Task: estimate the r2SCAN meta-GGA result for Bi<sub>13</sub>O<sub>20</sub>(0001) surface (R3, No. 146) (remark: may be polar).
Answer: surface energy 0.55 J m-2

Q: What does r2SCAN meta-GGA give for the (110) surface of Sr3LuScO6 (C2)?
A: The surface energy is 0.65 J m-2.

Task: estimate the r2SCAN+rVV10 result for RbNbSe<sub>2</sub>(0001) surface (P6<sub>3</sub>/mmc, No. 194).
Answer: surface energy 0.54 J m-2

Q: What does r2SCAN+rVV10 give for Tl<sub>4</sub>AlBr<sub>3</sub>Cl<sub>4</sub>(21-30) surface (P6<sub>3</sub>, No. 173)?
A: The surface energy is 0.17 J m-2.

Q: What does r2SCAN meta-GGA give for the (131) surface of Zr3NiN (Cmcm) (no spin)?
A: The surface energy is 2.06 J m-2.

Q: What does r2SCAN meta-GGA give for ZrGa<sub>2</sub>(103) surface (Imma, No. 74)?
A: The surface energy is 1.30 J m-2.

Task: estimate the r2SCAN+rVV10 result for the (112) surface of Na2MgSiTe4 (I-4).
Answer: surface energy 0.40 J m-2

Task: estimate the r2SCAN meta-GGA result for Al<sub>2</sub>TeO<sub>6</sub>(11-21) surface (P-31m, No. 162).
Answer: surface energy 1.85 J m-2

Q: What does r2SCAN meta-GGA give for Sr<sub>2</sub>CoAlO<sub>5</sub>(010) surface (Ima2, No. 46) (remark: perhaps lowered by a distortion)?
A: The surface energy is 1.08 J m-2.

Q: What does r2SCAN meta-GGA give for the (001) surface of MgNiW4N8 (P2/m)?
A: The surface energy is 1.51 J m-2.

Q: What does r2SCAN meta-GGA give for In<sub>2</sub>WO<sub>6</sub>(10-11) surface (P321, No. 150) (terminated at a different atomic plane) (remark: may be polar)?
A: The surface energy is 1.49 J m-2.

Q: What does r2SCAN meta-GGA give for NbMo<sub>7</sub>Ge<sub>4</sub>Si<sub>12</sub>(001) surface (P4/mmm, No. 123)?
A: The surface energy is 1.42 J m-2.

Q: What does r2SCAN+rVV10 give for Ag<sub>2</sub>In<sub>2</sub>Te<sub>3</sub>S(11-1) surface (C2, No. 5)?
A: The surface energy is 0.41 J m-2.

Task: estimate the r2SCAN meta-GGA result for Ba<sub>4</sub>Mg<sub>2</sub>Cd<sub>2</sub>SbAs<sub>3</sub>F<sub>4</sub>(101) surface (Cmm2, No. 35).
Answer: surface energy 0.50 J m-2

Task: estimate the r2SCAN meta-GGA result for Ta<sub>3</sub>C<sub>2</sub>(20-21) surface (P6<sub>3</sub>mc, No. 186).
Answer: surface energy 2.72 J m-2

Q: What does r2SCAN meta-GGA give for HfTa<sub>2</sub>Nb<sub>2</sub>W<sub>12</sub>Os<sub>2</sub>(0001) surface (R-3m, No. 166)?
A: The surface energy is 2.96 J m-2.

Task: estimate the r2SCAN meta-GGA result for the (100) surface of Cs2NaBiO3 (P213).
Answer: surface energy 0.31 J m-2

Task: estimate the r2SCAN meta-GGA result for CaCu<sub>9</sub>In<sub>2</sub>(111) surface (P4/mbm, No. 127).
Answer: surface energy 1.35 J m-2

Task: estimate the r2SCAN meta-GGA result for Ni<sub>12</sub>Si(100) surface (Im-3, No. 204).
Answer: surface energy 2.19 J m-2

Q: What does r2SCAN meta-GGA give for Ca<sub>2</sub>Pd<sub>6</sub>Si(10-14) surface (R-3m, No. 166)?
A: The surface energy is 1.43 J m-2.

Task: estimate the r2SCAN+rVV10 result for Be<sub>4</sub>PoTe<sub>3</sub>(210) surface (P-43m, No. 215).
Answer: surface energy 0.91 J m-2

Task: estimate the r2SCAN meta-GGA result for the (101) surface of AcNi2As2 (Imm2) (no spin).
Answer: surface energy 0.93 J m-2

Q: What does r2SCAN meta-GGA give for LiTa<sub>4</sub>Os<sub>5</sub>(310) surface (C2/m, No. 12)?
A: The surface energy is 3.01 J m-2.

Q: What does r2SCAN meta-GGA give for Rb<sub>2</sub>Hf<sub>5</sub>TaN<sub>9</sub>(101) surface (Cm, No. 8)?
A: The surface energy is 1.21 J m-2.

Q: What does r2SCAN meta-GGA give for KTlAl<sub>2</sub>As<sub>4</sub>S<sub>10</sub>(21-3) surface (P1, No. 1) (remark: perhaps lowered by a distortion)?
A: The surface energy is 0.36 J m-2.

Task: estimate the r2SCAN meta-GGA result for the (112) surface of Rb2PtH4 (P42/mnm).
Answer: surface energy 0.23 J m-2

Q: What does r2SCAN+U give for Cr<sub>2</sub>GeSb<sub>4</sub>O<sub>13</sub>(001) surface (P-1, No. 2)?
A: The surface energy is 0.46 J m-2.

Task: estimate the r2SCAN meta-GGA result for MgSnTaS<sub>6</sub>(10-11) surface (P312, No. 149) (remark: perhaps lowered by a distortion).
Answer: surface energy 0.10 J m-2

Q: What does r2SCAN meta-GGA give for ZnSeO<sub>4</sub>(112) surface (I-4, No. 82)?
A: The surface energy is 0.47 J m-2.

Q: What does r2SCAN meta-GGA give for Zn<sub>2</sub>I<sub>3</sub>Br(010) surface (Cmc2<sub>1</sub>, No. 36)?
A: The surface energy is 0.02 J m-2.

Q: What does r2SCAN+rVV10 give for the (101) surface of HfSe2Cl2 (C2/m)?
A: The surface energy is 0.27 J m-2.

Task: estimate the r2SCAN meta-GGA result for HfSn<sub>2</sub>O<sub>6</sub>(110) surface (Cmmm, No. 65).
Answer: surface energy 1.56 J m-2